Computed values

N12 predicts that AgRb₂AsF₆ (Fm3̄m) (using the Rb₂NaAsF₆ cell parameters) has a static permittivity of 11.
DFT-PBEsol gives Ti3FeAl4 (P4/mmm) an elastic constant C33 of 166.3 GPa, an elastic constant C44 of 122.2 GPa, a Poisson's ratio (Hill average) of 0.250, a longitudinal speed of sound in a polycrystal of 7.376 km/s, a transverse speed of sound in a polycrystal of 4.260 km/s and an elastic Debye temperature of 574.8 K.
DFT-PBEsol predicts that Cu₂NaKTe₂ (P3̄m1) has an elastic Debye temperature of 230.2 K.
DFT-PBEsol gives ZnCaBaCs₂Se₄ (Cm) a mean electronic relative permittivity of 4.680 and a long-wavelength refractive index (mean over directions) of 2.163.
MACE-MPA-0 (machine-learned potential) predicts that MgCdSi2S6 (R3) has a shear modulus (Hill average) of 26.49 GPa, a Young's modulus (Hill average) of 70.69 GPa, a highest zone-centre vibration of the computed cell of 402.3 cm⁻¹, an energy of mixing from MgSiS3 and CdSiS3 in the R-3 structure of 4.359 meV/atom, a Poisson's ratio (Hill average) of 0.334 and a longitudinal speed of sound in a polycrystal of 5.584 km/s.
HISS+SOC gives InTi₂ZrC (P4/mmm) a theoretical band gap of 0.0 eV.
DFT-PBEsol gives La₄Ba₂S₇O (R3m) a mean electronic relative permittivity of 5.114, a long-wavelength refractive index (mean over directions) of 2.261 and a birefringence (extraordinary less ordinary index) of 0.028.
hybrid DFT (HSE06) gives BiLaO₃ (R3̄) a theoretical band gap of 4.1 eV.
BLYP predicts that Cu₃Pt (Pm3̄m) (remark: without LO-TO splitting) has a top optical phonon of 211 cm⁻¹.
GW (G0W0 from PBEsol) predicts that strontium pyrotantalate (Sr₂Ta₂O₇) (Cmcm) (+3.38% shear, axes [100] and [001]) has a theoretical band gap of 4.6 eV. Measurements on unstrained Sr2Ta2O7 (Cmcm) find a band gap of 4.5 eV.
PET-MAD-S 1.6 (machine-learned potential) gives Al2WO6 (P-31m) a shear modulus (Hill average) of 173.2 GPa, a Young's modulus (Hill average) of 424.0 GPa, an elastic constant C11 of 462.6 GPa, an elastic constant C12 of 139.9 GPa, an elastic constant C13 of 168.8 GPa and an elastic constant C33 of 424.0 GPa.
r2SCAN+D3(BJ) predicts that Mg3Zn2Te5 (I-4m2) (+1.5% uniaxial strain along [001]) has a mean electronic relative permittivity of 5.974, a long-wavelength refractive index (mean over directions) of 2.444 and a birefringence (extraordinary less ordinary index) of -0.025.